crystal  space group  case  functional  remark  result
Ni9Sn2Sb  I4/mmm  V_Ni (q = 0) center (site 3 of 4), 48 atoms per supercell  GGA-PBEsol  -  density of states within about 0.4 eV of the Fermi level 0.857 states/eV per atom
HgBiAs  P3m1  -  rVV10  -  density of states within about 0.4 eV of the Fermi level 0.262 states/eV per atom
ZnP2  Pna21  -  MACE-MPA-0 (machine-learned potential)  -  lowest optical phonon at the zone centre (negative if imaginary) 76.17 cm⁻¹
Li2Ba2ZrS5  C2/m  Pt_Li center, sublattice concentration 1/6  HSE  doubtful  theoretical widest gap near the Fermi level 1.002 eV
CuAgGa4As2Te4  C222  -  r²SCAN  -  energy of formation -0.35 eV/atom
CuNi3Sn2Sb  Cm  (0 1 0) slab, 6.0 Å thick film  GGA-PBEsol  -  mean distance to the nearest neighbour 2.481 Å; distance between the film's outermost nuclei 4.270 Å; shortest distance between two atoms 2.448 Å
AgCuAsO4  I-4  -  optB86b-vdW  -  net moment 0.14 μB/atom
Ag2Au6Ga2Sb  Cm  -  HSE  -  density of states within about 0.4 eV of the Fermi level 0.258 states/eV per atom
MnCo2Ge  I4/mmm  -  SevenNet-0 (machine-learned potential)  -  shear modulus (Hill average) 16.32 GPa; Young's modulus (Hill average) 47.49 GPa; elastic constant C11 216.0 GPa; elastic constant C12 136.2 GPa; elastic constant C13 173.9 GPa; elastic constant C33 181.5 GPa
Ag2HgGeS2Se2  Fmm2  Cl_Se center, sublattice concentration 1/8  r²SCAN  -  lattice constant a 8.002 Å; lattice constant b 8.624 Å; lattice constant c 11.71 Å; mean distance from the doped site to its 4 nearest neighbours 3.070 Å; change in volume per atom 1.645 %
Rb2MoO4  C2/m  Cl_O center (site 1 of 3), sublattice concentration 1/16  HSE06@PBE  -  theoretical widest gap near the Fermi level 3.451 eV; theoretical gap between filled and empty levels 2.288 eV; net spin moment of the cell 1 μB; largest spin moment on one atom 0.629 μB
La6Al2O  Fm-3m  Al_La (q = 0) center, 36 atoms per supercell  v2-sregTM  -  density of states within about 0.4 eV of the Fermi level 1.033 states/eV per atom
RuB  P6_3/mmc  (10-10) slab, 9.8 Å thick film  SG4  -  density of states within about 0.2 eV of the Fermi level 0.431 states/eV per atom
InAlPAs  Pmn2_1  (1 0 0) slab, 4.1 Å thick film  r²SCAN  -  theoretical smallest direct gap 2.206 eV
Hf4CrN3  P63/mmc  -  GGA-PBEsol  -  density of states within about 0.4 eV of the Fermi level 0.496 states/eV per atom; spin polarisation near the Fermi level 5.36 %; shear modulus (Hill average) 114.3 GPa; Young's modulus (Hill average) 285.1 GPa; elastic constant C11 365.1 GPa; elastic constant C12 126.7 GPa
Zr10Ga3Bi3  P-62m  V_Bi (q = 0) center, 32 atoms per supercell  HSE  -  density of states within about 0.4 eV of the Fermi level 0.563 states/eV per atom
MgMnAu2  Fm-3m  (1 1 0) slab, 6.8 Å thick film  r²SCAN  -  work function 4.21 eV
Zr2Co2Sn  P4/mbm  (1 0 0) slab, 14.2 Å thick film  LDA  -  work function 3.77 eV
cubic La2O3  Ia-3  neutral La vacancy (site 1 of 2), 40-atom cell  r²SCAN  -  net spin moment of the cell 3 μB; largest spin moment on one atom 0.496 μB
PtPdSi2  P21/m  Al substituting for Si (site 1 of 2), under -2% of biaxial strain in the (100) plane (on the ordered crystal's own axes), 25% Al  optB88-vdW  -  density of states within about 0.4 eV of the Fermi level 0.218 states/eV per atom
Hf6Sn2Ge  -  (10-10) slab, ≈13-Å-thick layer, indices in the ordered crystal's lattice basis  SCAN+rVV10  -  density of states within about 0.2 eV of the Fermi level 0.763 states/eV per atom
Mg9In2Al  P4/mmm  N_i (q = 0) center, 48 atoms per supercell  r2SCAN+rVV10+SOC  -  density of states within about 0.4 eV of the Fermi level 0.383 states/eV per atom
Ta4Te3S5  Pm  -  LDA  doubtful: it includes the strain energy of another functional's geometry  energy of mixing from TaS2 and TaTe2 in the R3m structure 0.947 meV/atom
wurtzite MgSe  P63mc  Pt substituting for Mg, 1 in 24  GGA-PBEsol  -  net spin moment of the cell 2 μB; largest spin moment on one atom 0.816 μB